HSE06 run on missing O atom near the interface of amorphous La2O3 with amorphous SiO2, z = 1.8 Å into amorphous La2O3, with z = 0 at interface 1 (remark: one site in one model; the glass itself may hold the carrier; the defect moves or rebonds away from this site; a lower structure may be missing; this method missed its lab check) finished: trap energy E_T − E_V for the +2/0 transition, with respect to the a-La2O3 valence band = 4.35 eV